Formula & System & Functional & Remark & Result \\
\hline
thermal ALD of NiSi on Ni/Si-terminated NiSi(010) (axes b < a < c) from Ni(CH2CHCH2)Cp, then Si₃H₈ & doses: 10 Pa for 2 s then 100 Pa for 10 s, with 5 s purges & a mean-field microkinetic model on optB88-vdW//rev-vdW-DF2 (worse than guessing on published processes) & this model missed its lab check; growth from the precursor alone may be false; the precursor already loosens a ligand as it lands; the model has no sink for the precursor's carbon, so any that stays limits growth; saturation is unsure, as dense layers rebuild the surface; self-limited growth, off the film's composition, with solid C favoured; not yet steady & net areal density of Ni atoms added per cycle at 200 °C 0.15 atoms/nm²; net areal density of Si atoms added per cycle at 200 °C 0.30 atoms/nm² \\
thermal ALD of Ni on Ni(111) from Ni(tmeda)Cl2, then NH3, then H2 & doses: 10 Pa for 2 s then 100 Pa for 10 s then 100 Pa for 10 s, with 5 s purges, tmeda: tetramethylethylenediamine & a mean-field microkinetic model on RPBE//rev-vdW-DF2 (worse than guessing on published processes) & this model missed its lab check; the model has no sink for the precursor's carbon, so any that stays limits growth; the precursor may be bound too weakly, as this method favours another spin; no growth of Ni; that may be false, as this functional puts deposition too far uphill & net areal density of Ni atoms added per cycle at 100 °C 0.00 atoms/nm² \\